DFT results

Compound & Symmetry & Case & Theory & Remark & Result \\
\hline
monoclinic FeSeS (010) & P21/c & 8.3 Å thick layer & HSE06 & - & specific surface energy 1.11 J m⁻² \\
tetragonal Cr-Mn-Al compound CrMn2Al (110) & P4/mmm & 8.0 Å thick layer & PBEsol & doubtful & magnetic moment per atom 0.48 μ_B/atom \\
TiCo2NiSi2 & Pmn21 & - & r2SCAN & - & DOS within ~0.4 eV of EF 0.714 states/eV per atom \\
orthorhombic Nb-Mn-Ru compound Nb6Mn5Ru & Immm & - & r2SCAN & without LO-TO splitting & highest Γ-point phonon frequency 272 cm^-1 \\
monoclinic ordered In0.75Ga0.25Te0.25Se0.75 & Pm & - & HSE06+D3(BJ) & doubtful: it includes the strain energy of another functional's geometry & heat of formation -0.54 eV/atom \\
tetragonal Mn-Fe-Co-Pd compound MnFeCoPd (110) & P4mm & 5.8 Å thick layer & PBEsol & - & calculated bandgap energy 0.00 eV \\
trigonal MgCd2STe2 (11-20) & P3m1 & 4.4 Å thick layer & PBEsol & - & valence band maximum below the vacuum level 5.81 eV \\
Mg3RuPd2Sn3 & P-62m & (10-10) surface, 13.1 Å film & HSE06 & doubtful: it includes the strain energy of another functional's geometry & specific surface energy 1.07 J m⁻² \\
tetragonal Hf-Pd-Al compound HfPd5Al & P4/mmm & - & r2SCAN & - & unit-cell parameter a 4.007 Å; length of lattice vector c 6.929 Å \\
tetragonal Fe-Co-Ni compound FeCoNi & P4/mmm & - & optPBE-vdW & - & DOS within ~0.2 eV of EF 1.087 states/eV per atom; spin polarization near the Fermi level -61.66 %; largest local spin magnetic moment μ_spin 2.490 μ_B \\
tetragonal terbium ruthenium phosphide (TbRu2P2) & I4/mmm & - & HSE06 & - & calculated bandgap energy 0.00 eV \\
monoclinic Cs3PSeS2 & Cm & - & HSE06 & - & volume per atom 37.2 Å³ per atom \\